Simulation summary

[HSEsol] Hf6NbC4N3 in Cm, neutral Hf vacancy (site 5 of 6), 42-atom cell (remark: doubtful: the cells may differ in a second way, such as a distortion that only some of them made, so their differences needn't come from the stated change): density of electronic states g(E) within roughly 0.4 eV on either side of the Fermi level = 0.149 states/eV per atom
[LDA] Y4As3Sb in Cmmm: density of electronic states g(E) within roughly 0.4 eV on either side of the Fermi level = 0.139 states/eV per atom
[PBEsol] Sc4AuSe3 in P2/c, neutral H interstitial, 32-atom cell: density of electronic states g(E) within roughly 0.4 eV on either side of the Fermi level = 0.530 states/eV per atom
[r2SCAN] Sr9CaSi6 in C2/m: density of electronic states g(E) within roughly 0.4 eV on either side of the Fermi level = 0.456 states/eV per atom
[HISS] Ru15Rh in Amm2: density of electronic states g(E) within roughly 0.4 eV on either side of the Fermi level = 0.635 states/eV per atom
[r2SCAN+SOC] TiNbZn2 in P4/mmm, neutral Ti monovacancy, supercell of 32 atoms: density of electronic states g(E) within roughly 0.4 eV on either side of the Fermi level = 0.716 states/eV per atom
[HSE06] TiCuSb in I4/mmm, neutral Cu self-interstitial, supercell of 30 atoms: density of electronic states g(E) within roughly 0.4 eV on either side of the Fermi level = 0.450 states/eV per atom
[optB88-vdW] IrNi3Ge2 in Pmc21: density of electronic states g(E) within roughly 0.4 eV on either side of the Fermi level = 0.406 states/eV per atom